Calculated properties

Al3InP4 in P-43m, No. 215, Re_In, alloy with an ordered atomic arrangement | DD-RSH-CAM (remark: spin-orbit coupling matters here, and is left out; less sure for a partly filled d or f shell) | transition level above valence band (+2/+1) 0.38 eV | transition level below conduction band (+2/+1) 2.16 eV | transition level above valence band (+1/0) 0.94 eV | transition level below conduction band (+1/0) 1.61 eV | transition level above valence band (0/-1) 2.24 eV | transition level below conduction band (0/-1) 0.30 eV
amorphous indium zinc oxide with an atomic In:Zn ratio of 2:1, O atom (bonded to 2 In and 2 Zn; 2.13 Å from the defect) at interstitial H (charge +1; as a hydroxyl; nearest metals Zn at 2.4 Å, In at 2.6 Å, Zn at 2.8 Å, In at 2.9 Å and In at 2.9 Å) | LAK on r2SCAN geometries (remark: such values missed their lab check; a learned potential made the glass) | quadrupole coupling C_Q of ¹⁷O 3.51 MHz
transition state for conversion of GaH2F and H2 into GaH3 and HF by homogeneous vapor-phase protonolysis, singlet PES | ωB97X-D3(BJ) | Ga-F distance (breaking bond) 2.02 Å | Ga-F Mayer bond order (breaking bond) 0.45 | H-H distance (breaking bond) 1.05 Å | H-H Mayer bond order (breaking bond) 0.41 | Ga-H distance (forming bond) 1.77 Å | Ga-H Mayer bond order (forming bond) 0.52
the gas-phase ligand exchange Co(CH2CHCH2)(CO)3 + SiH(CH3)3 → CoH(CO)3 + Si(CH2CHCH2)(CH3)3 | PBE0-D3(BJ)//ωB97X-D3(BJ) (remark: not checked against measurements) | reaction enthalpy at 298 K 58.7 kJ/mol
ZrN in Fm-3m, No. 225, Ar_i diffusion, stable configuration: substitutional Ar on the N sublattice plus the ejected N atom | RPBE + harmonic transition-state theory on rescaled r2SCAN geometries and vibrations (remark: not checked against measurements; the small cell strains the interstitial, raising its energy; the small cell strains the saddle, raising its energy; one saddle of the network is mostly a move of host atoms, with an assumed prefactor; most of the impurity would be trapped at vacancies, so a measured diffusivity would be lower) | log10 of the diffusivity in m²/s (100 °C) -27.2 | log10 of the diffusivity in m²/s (400 °C) -18.2 | log10 of the diffusivity in m²/s (800 °C) -14.1 | activation energy of diffusion (Arrhenius slope at 400 °C) 1.49 eV | log10 of the diffusion prefactor D0 in m²/s (400 °C) -7.1
antiferrodistortive TiSrO3, Re_Ti, overall spin moment 2 μB when the defect charge is +1, 3 μB when it is 0 | HSE06 (remark: the carrier changes its orbital on the way; depends on the cell's size; may include a distortion of the host itself; such barriers missed their lab check, and real ones can be far lower) | classical capture barrier from the configuration-coordinate curves (electron capture at charge +1) 0.00 eV | Marcus capture barrier (electron capture at charge +1) 0.00 eV | Marcus capture barrier (hole capture at charge 0) 0.70 eV
bare Ru(0001), C atom (bonded to 2 H and 2 C; one of 2 alike) of intact adsorbed BuPO3H2, coverage 0.63 per nm² | r2SCAN+rVV10 | shortest bond length C-H 1.10 Å | longest bond length C-H 1.11 Å | bond length C-C 1.52 Å | height above the adsorbate-free surface's top heavy atom 3.4 Å
borophosphosilicate glass (Si28B6P4O75, B:P:Si = 3:2:14), reaction P=O + H2 → P(H)-OH of one molecule with one P=O bond, at a 1.45 Å bond chosen as representative, where the P under attack has four O neighbors at 1.45, 1.56, 1.56 and 1.58 Å and the O of the double bond is bonded to 1 P | r2SCAN+rVV10 (remark: the glass is a bond-switching model) | zero-point correction to the energy of the molecule beside the bond before it reacts (relative to the free gas and the empty glass) 0.16 eV | zero-point correction to the transition-state energy (relative to the free gas and the empty glass) 0.11 eV | zero-point correction to the reaction energy (from the free gas and the empty glass) 0.32 eV
α-cristobalite SiO2(101) surface with 4.9 single silanol groups per nm², band of the C-H stretch of CH bonded to two C and Ru (mixed with the antisymmetric C-H stretch of CH3 bonded to C; one mode per cell) at the reacting site after the step O-H* + Ru(EtCp)(dmpd) → O-Ru(dmpd)* + EtCpH (dmpd = 2,4-dimethylpentadienyl), cell area 1.6 nm² | PBEsol (remark: such values missed their lab check in r2SCAN+rVV10; the product may have lower forms) | harmonic wavenumber 3046 cm-1
TaAl3 in I4/mmm, No. 139, v_Al-C_i, Al vacancy on the 4d site, D0_22 structure | r2SCAN (remark: not checked against measurements) | formation energy relative to that of C's most stable site (extreme Al-rich limit, where a native defect costs no energy) 1.59 eV | formation energy relative to that of C's most stable site (extreme Ta-rich limit, where a native defect costs no energy) 0.77 eV | formation energy relative to that of C's most stable site (chemical potentials midway between their two extremes) 1.18 eV
gaseous AlMe(NMe2), name: (dimethylamido)(methyl)aluminium | binary-encounter-Bethe (BEB) theory on G0W0 levels//ωB97X-D3(BJ) (remark: not checked against measurements) | total electron-impact ionization cross section at 8 eV 0.0972 Å² | total electron-impact ionization cross section at 10 eV 0.738 Å² | total electron-impact ionization cross section at 12 eV 1.54 Å² | total electron-impact ionization cross section at 15 eV 3.22 Å² | total electron-impact ionization cross section at 20 eV 6.80 Å² | total electron-impact ionization cross section at 30 eV 11.6 Å²
RuSi in Pm-3m, No. 221, free-standing 3.06 nm thick (100) film, 21-layer slab, Si-terminated on both sides | PBEsol on rescaled r2SCAN geometries (remark: this method missed its lab check on elements' work functions) | work function 5.45 eV